Simulation summary

Crystal  Space group  System  Functional  Remark  Result
cubic Y$_{2}$O$_{3}$  No. 206  complex formed by a Hf-on-Y substitution and an Al-on-Y substitution  HSE06 hybrid DFT  -  E(+2/+1) - E$_{VBM}$ 0.63 eV; E$_{CBM}$ - E(+2/+1) 5.02 eV; E(+1/0) - E$_{VBM}$ 5.04 eV; donor ionization energy (+1/0) 0.62 eV; acceptor ionization energy (0/−1) 5.30 eV; E$_{CBM}$ - E(0/−1) 0.35 eV
Ni$_{3}$Cu intermetallic  No. 12  (20$\bar{1}$) facet, outermost layer half a plane of Cu, subsurface Ni  r2SCAN meta-GGA  -  surface energy per unit area 2.23 J/m2
Sr2CaP2  Ibam  La on Ca's site  r2SCAN+rVV10 with HSE06 band edges  further charges may be stable  number of unpaired electrons (q = +1) 0.00; number of unpaired electrons (q = 0) 1
barium aluminum phosphide (Ba$_{3}$Al$_{3}$P$_{5}$)  No. 167  (01$\bar{1}$2) facet, outermost layer Al, subsurface P and Ba  r2SCAN+rVV10  -  Al surface-atom displacement along the outward normal, referenced to the slab center -0.33 Å